DFT results

crystal  symmetry  method  result
Cs2CuAuSe6  C2  r²SCAN  theoretical density 5.28 g/cm^3; energy above the convex hull of competing phases 38 meV atom⁻¹; crystal binding energy relative to isolated atoms 2.95 eV/atom
NiPt  R-3m  PBE  theoretical density 15.51 g/cm^3; energy above the convex hull of competing phases 38 meV atom⁻¹; crystal binding energy relative to isolated atoms 5.20 eV/atom; density of states at the Fermi level 1.52 per eV per atom
γ''-FeN  -  PBEsol  formation energy per atom -0.28 eV/atom
Na7Fe2O2Cl9  Immm  r2SCAN+U+rVV10  V/N 19.5 Å³ per atom